Compound	Space group	Case	Functional	Remark	Result
uncovered (0001) face of cobalt	-	C atom (in C2H6Al; bonded to 3 H and Al; C-Al 2.02 Å) of the adsorbed product of the step AlHMe2 → AlMe2* + H*, coverage 1.19 per nm²	RPBE ΔSCF on r²SCAN+rVV10 geometries	not checked against measurements; the product may have lower forms	core-level C 1s binding-energy shift (relative to C bonded to 3 H and Al in gaseous AlHMe2, after adding the adsorbate-free surface's work function) -1.74 eV
amorphous In-Ga-O with In:Ga = 1:2	-	O atom (bonded to 2 In and 1 Ga; 2.78 Å from the defect) at an O vacancy holding one H (charge -1; as H on metal; the missing O was bonded to 2 In and 1 Ga; nearest metals In at 1.6 Å, Ga at 1.8 Å, In at 2.5 Å, Ga at 3.1 Å and Ga at 3.3 Å)	LAK on r²SCAN geometries	such values missed their lab check; a learned potential made the glass; metals trap two of the electrons, and in HSE06 such forms are almost never as stable as charge +1	quadrupole coupling C_Q of ¹⁷O 4.16 MHz
wurtzite GaN	P63mc	interstitial Ta, charge +3	DFT (r2SCAN)	such values missed their lab check, which had only other elements; metastable, as the same atoms form a lower defect	initial-state Ga 2p binding-energy shift from the perfect crystal (one atom 1.2 Å from the defect's centre) 2.05 eV; initial-state Ga 2p binding-energy shift from the perfect crystal (mean over 2 atoms 2.6 Å from the defect's centre) 1.70 eV; initial-state Ga 2p binding-energy shift from the perfect crystal (mean over 2 atoms 2.9 Å from the defect's centre) 1.79 eV; initial-state Ga 2p binding-energy shift from the perfect crystal (one atom 3.7 Å from the defect's centre) 1.70 eV; initial-state Ga 2p binding-energy shift from the perfect crystal (one atom 4.2 Å from the defect's centre) 1.14 eV
tetragonal ordered AlSb0.5As0.5	No. 115	vanadium dopant on an Al site, an ordered alloy	r²SCAN+rVV10	-	unpaired electrons (charge 0) 2; unpaired electrons (charge -1) 3; local moment on the V atom (charge 0, in its PAW sphere) 2.05 μB; local moment on the V atom (charge -1, in its PAW sphere) 2.49 μB